{"compound": "hydroxylated m-ZrO2(-111) surface (4.5 bridging OH/nm²)", "system": "reaction [C2H3O2]* + Ru(tmm)(CO)3 → [C2H3O2]Ru(tmm)(CO)2* + CO (Ru(tmm)(CO)3 = tricarbonyl(trimethylenemethane)ruthenium) at a full inhibitor layer of acetic acid (bound by AcOH + OH* → C2H3O2* + H2O; 4.5 per nm²), less one molecule per cell,, 1.33 nm² periodic slab model", "method": "r²SCAN+rVV10", "remark": "an unconfirmed saddle", "r‡(Ru–O) for the reacting atoms [angstrom]": 2.70, "r‡(Ru–C) for the reacting atoms [angstrom]": 2.78}
{"compound": "pristine Ru(0001)", "system": "reaction [C2H3O2]* + RuCpEt(CO)2 → [C2H3O2]Ru(C5H5)Et(CO)* + CO (RuCpEt(CO)2 = dicarbonyl(cyclopentadienyl)(ethyl)ruthenium) at a full inhibitor layer of acetic acid (bound by AcOH → C2H3O2* + ½ H2; 7.6 per nm²), 1.57 nm² periodic slab model", "method": "r²SCAN+rVV10", "remark": "an unconfirmed saddle", "r‡(Ru–O) for the reacting atoms [angstrom]": 2.64, "r‡(Ru–C) for the reacting atoms [angstrom]": 2.66}
{"compound": "Cu2O(100) with 5.6 bridging OH/nm² (model of native copper oxide)", "system": "reaction Ru(tmm)(CO)3 → Ru(tmm)(CO)2* + CO (Ru(tmm)(CO)3 = tricarbonyl(trimethylenemethane)ruthenium) at a full inhibitor layer of acetic acid (bound by AcOH + OH* → C2H3O2* + H2O; 5.6 per nm²), less one molecule per cell,, 1.43 nm² periodic slab model", "method": "r²SCAN+rVV10", "r‡(Ru–O) for the reacting atoms [angstrom]": 2.58, "r‡(Ru–C) for the reacting atoms [angstrom]": 2.77}
{"compound": "amorphous TiO2 with 4.1 OH per nm²", "system": "reaction [C5H13O2Si]* + Ru(tmm)(CO)3 → [C5H13O2Si]Ru(tmm)(CO)2* + CO (Ru(tmm)(CO)3 = tricarbonyl(trimethylenemethane)ruthenium) at a full inhibitor layer of trimethoxy(propyl)silane (bound by Si(nPr)(OMe)3 + H* → SiC5H13O2* + CH4O; 2.0 per nm²), 1.46 nm² cell", "method": "r²SCAN+rVV10", "remark": "an unconfirmed saddle; one patch of a glass that a learned potential made", "r‡(Ru–O) for the reacting atoms [angstrom]": 2.73, "r‡(Ru–C) for the reacting atoms [angstrom]": 2.70}
{"compound": "a-SiO2 slab with 4.1 surface OH per nm²", "system": "reaction [C4H7O2]* + Ru(tmm)(CO)3 → [C4H7O2]Ru(tmm)(CO)2* + CO (Ru(tmm)(CO)3 = tricarbonyl(trimethylenemethane)ruthenium) at a full inhibitor layer of butanoic acid (bound by nPrCOOH + OH* → C4H7O2* + H2O; 3.4 per nm²), less one molecule per cell,, 1.45 nm² periodic slab model", "method": "r²SCAN+rVV10", "remark": "an unconfirmed saddle; one patch of a glass that a learned potential made; the slab has a lower form", "r‡(Ru–O) for the reacting atoms [angstrom]": 2.67, "r‡(Ru–C) for the reacting atoms [angstrom]": 2.72}
{"compound": "amorphous Si3N4 with 4.3×10¹⁴ cm⁻² NH2 and 4.3×10¹⁴ cm⁻² NH", "system": "reaction [C5H7O2]* + Ru(dmbd)(CO)3 → [C5H7O2]Ru(dmbd)(CO)2* + CO (Ru(dmbd)(CO)3 = tricarbonyl(2,3-dimethylbutadiene)ruthenium) at a full inhibitor layer of acetylacetone (enol) (bound by Hacac + NH2* → C5H7O2* + NH3; 3.4 per nm²), less one molecule per cell,, 1.16 nm² periodic slab model", "method": "r²SCAN+rVV10", "remark": "an unconfirmed saddle; one patch of a glass that a learned potential made; the slab has a lower form", "r‡(Ru–O) for the reacting atoms [angstrom]": 2.66, "r‡(Ru–C) for the reacting atoms [angstrom]": 2.52}
{"compound": "O-terminated TiN(111) with 1 ML O on the sites of the next N layer and H on 1/3 of the O atoms", "system": "reaction [C5H13O2Si]* + Ru(tmm)(CO)3 → [C5H13O2Si]Ru(tmm)(CO)2* + CO (Ru(tmm)(CO)3 = tricarbonyl(trimethylenemethane)ruthenium) at a full inhibitor layer of trimethoxy(propyl)silane (bound by Si(nPr)(OMe)3 + H* → SiC5H13O2* + CH4O; 1.8 per nm²), less one molecule per cell,, 1.62 nm² periodic slab model", "method": "r²SCAN+rVV10", "r‡(Ru–O) for the reacting atoms [angstrom]": 2.83, "r‡(Ru–C) for the reacting atoms [angstrom]": 2.87}
{"compound": "a-Ta2O5 slab with 4.7 surface OH per nm²", "system": "reaction Ru(tmm)(CO)3 → Ru(tmm)(CO)2* + CO (Ru(tmm)(CO)3 = tricarbonyl(trimethylenemethane)ruthenium) at a full inhibitor layer of acetylacetone (enol) (bound by Hacac + OH* → C5H7O2* + H2O; 3.1 per nm²), less one molecule per cell,, 1.27 nm² periodic slab model", "method": "r²SCAN+rVV10", "remark": "an unconfirmed saddle; one patch of a glass that a learned potential made; the slab has a lower form", "r‡(Ru–O) for the reacting atoms [angstrom]": 2.78, "r‡(Ru–C) for the reacting atoms [angstrom]": 2.84}